crystal & space group & functional & remark & calculated energy gap [eV] & expt. \\
\hline
cubic lithium chloride & Pa3̄ & r2SCAN0 & - & 8.02 & LiCl (rock salt, Fm-3m): band gap = 9.4 eV (mostly low-temperature values) \\
LiNbO3-type magnesium titanate & - & HSE06 & - & 5.11 & MgTiO3 (R-3): band gap = 3.7 eV (298 K) \\
monoclinic FeTlS₂ & Cc & r²SCAN & - & 1.15 & - \\
tetragonal dicalcium hexaborate & P4bm & r²SCAN & - & 7.20 & - \\
monoclinic CsSb₂F₇ & C2/m & r²SCAN & - & 4.46 & - \\
tetragonal MnNaS₂ & I4̄2d & HSE06 & - & 0.99 & - \\
orthorhombic AlAuGd & Pnma & r²SCAN & - & 0.00 & - \\
cubic Ca₃AsBr₃ & Pm3̄m & HSE06 & - & 2.49 & - \\
rhombohedral MnAl₂O₇B₂ & R3̄ & r2SCAN+U & - & 4.24 & - \\
rhombohedral WTlF₆ & R3̄m & HSE06 & - & 2.04 & - \\
cubic ZrCu₃LiSe₄ & P4̄3m & HSE06 & - & 2.67 & - \\
Mg3B2N4 & P-3m1 & r²SCAN & - & 2.13 & - \\
orthorhombic UCaF₆ & Pmma & HSE06 & - & 3.44 & - \\
BaErFe4O7 & C2 & r2SCAN+U & 4f levels left out & 1.26 & - \\
monoclinic yttrium sesquibromide & C2/m & r2SCAN+rVV10 & - & 0.82 & - \\
LiCrSe2 & Cmmm & r²SCAN & - & 0.00 & - \\
tetragonal Al₂ZnGeP₄ & P4̄2m & r2SCANh & - & 1.24 & - \\
cubic BeIr₂Hf & Fm3̄m & r²SCAN & - & 0.00 & - \\
Tl2PdBr4 & P4/mmm & HSE06 & - & 1.41 & - \\
monoclinic cobalt metaphosphate & C2 & r2SCAN+U & - & 4.28 & - \\
KAgF2 & I41/amd & an optimally tuned hybrid with spin-orbit coupling & - & 6.17 & - \\
triclinic WLuO₄ & P1̄ & r²SCAN & - & 1.12 & - \\
triclinic SnP₂Se₂S₄ & P1 & HSE06 & - & 1.63 & - \\
cubic Cd₃SrO₄ & Pm3̄m & HSE06 & - & 1.00 & - \\